We ran PBEsol on monoclinic Zn$_{4}$CrHf$_{7}$N$_{4}$ in Cm, No. 8 and found that its E$_{f}$ is -0.9 eV/atom.
When Cd$_{\mathrm{Bi}}$ in cubic BiZr$_{6}$Sb in Pm$\bar{3}$, No. 200 (1/4 substitution) is calculated with r²SCAN+SOC, the energy of substitution is 0.6 eV.
We ran r2SCAN on a neutral vanadium interstitial in tetragonal Au$_{12}$Pd$_{3}$V in P4/mmm, No. 123 (32-atom host supercell) (remark: doubtful: the pseudopotential, basis or grid may have caused an error) and found that its largest displacement of a host atom is 0.669 Å.
When a (001)-oriented α-sodium antimony disulfide surface (slab thickness = 5.7 Å) is calculated with PBEsol, the electron affinity χ is 4.1 eV.
When N substituting for C (next to 3 Nb and 3 Zr) in ZrNb3Al2C2 in P3m1 (1 in 8) is calculated with PBEsol, the mean density of states in a window of roughly ±0.4 eV centred on E$_{F}$ is 0.375 states/eV per atom.
When Se$_{\mathrm{N}}$ in tetragonal Be$_{2}$CaN$_{2}$ in I4/mcm, No. 140 (1/16 substitution) is calculated with HSE06, the theoretical width of the largest electronic gap close to E$_{F}$ is 3.392 eV and the theoretical energy gap between occupied and unoccupied states is 0.000 eV.
When a (001)-oriented tetragonal Nb$_{4}$Ta surface in I4/m, No. 87 (slab thickness = 4.9 Å) is calculated with r²SCAN+D3(BJ)-ATM, the surface energy σ is 2.7 J/m².
When tetragonal Al$_{4}$Co$_{3}$Mn in P4/mmm, No. 123 is calculated with PBEsol, the cell length a is 2.818 Å, the lattice constant c is 11.63 Å, the density is 6.105 g/cc, the mean distance to the closest neighbouring atom is 2.455 Å and the shortest interatomic distance is 2.441 Å.
When neutral V$_{\mathrm{Ru}}$ in cubic AlRuCrHf in F$\bar{4}$3m, No. 216 (32-atom host supercell) is calculated with r2SCAN, the mean radial shift ⟨Δr⟩ of the defect's first neighbours (negative if inward) is -0.048 Å and the largest displacement of a host atom is 0.127 Å.
When the (110) surface of La4Ag3Cu in P4/mmm (10.5 Å film) is calculated with LDA (remark: doubtful: it includes the strain energy of another functional's geometry), the surface energy σ is 0.9 J/m².
When rhombohedral Sc$_{4}$Ba$_{3}$O$_{9}$ in R$\bar{3}$m, No. 166 is calculated with LDA (remark: doubtful: it includes the strain energy of another functional's geometry), the E$_{f}$ is -3.8 eV/atom.
When a (100)-oriented tetragonal CuTlF$_{3}$ surface in I4/mcm, No. 140 (slab thickness = 8.9 Å) is calculated with HSE06 (remark: doubtful: it includes the strain energy of another functional's geometry), the surface energy σ is 0.2 J/m².